* Al diffusion along the Σ3 (111)[1-10] symmetric tilt grain boundary in fcc Rh: RPBE (remark: the same calculation in r2SCAN missed its lab check) segregation energy from its most stable site in bulk Rh (negative if bound) -0.07 eV